According to transition-state theory on rev-vdW-DF2//r²SCAN+rVV10, bis(ethylcyclopentadienyl)ruthenium adsorbed on a full inhibitor layer of (dimethylamino)dimethyl(3,3,3-trifluoropropyl)silane (bound by SiMe2(C2H4CF3)(NMe2) + H* → SiC5H10F3* + C2H7N; 2.1 per nm²), less one molecule per cell, on amorphous SiO2 with 4.1 OH/nm² (cell footprint 1.45 nm², gas pressure set to 10 Pa) (remark: not checked against measurements; one patch of a glass that a learned potential made; the slab has a lower form; with estimated vibrations) has a log10 of the equilibrium fractional coverage by the intact molecule, ignoring reactions (250 °C) of -5.2.
According to transition-state theory on HSE06-D3(BJ)//r²SCAN+rVV10, tricarbonyl(trimethylenemethane)ruthenium adsorbed on a full inhibitor layer of aniline (bound by aniline → aniline*; 3.3 per nm²) on non-crystalline HfO2 with an areal fluorine density of 6.7 atoms nm⁻² (cell footprint 1.19 nm², gas pressure set to 10 Pa) (remark: not checked against measurements; one patch of a glass that a learned potential made; the slab has a lower form; with estimated vibrations) has a log10 of the equilibrium fractional coverage by the intact molecule, ignoring reactions (250 °C) of -8.5.
At the transition-state theory on HSE06-D3(BJ)//r²SCAN+rVV10 level, MoCl5 adsorbed on a full inhibitor layer of bis(dimethylamino)dimethylsilane (bound by SiMe2(NMe2)2 + H* → SiC4H12N* + C2H7N; 2.0 per nm²) on amorphous MoO3 with 4.1 OH per nm² (a model of molybdenum's native oxide) (1.46 nm² cell, gas at 10 Pa) (remark: not checked against measurements; a structure isn't fully relaxed; one patch of a glass that a learned potential made; with estimated vibrations) shows a log10 of the equilibrium fractional coverage by the intact molecule, ignoring reactions (400 °C) of -8.4.
At the transition-state theory on rev-vdW-DF2//r²SCAN+rVV10 level, bis(acetylacetonato)dioxomolybdenum adsorbed on pristine cubic TaN(100), distorted (cell footprint 1.54 nm², gas pressure set to 10 Pa) (remark: not checked against measurements; a structure isn't fully relaxed; crowded by its periodic images; its electronic state is in doubt; the adsorbed molecule has a nearly broken bond; the ideal slab's distortion is peculiar to this cell) shows a log10 of the equilibrium fractional coverage by the intact molecule, ignoring reactions (250 °C) of 0.0.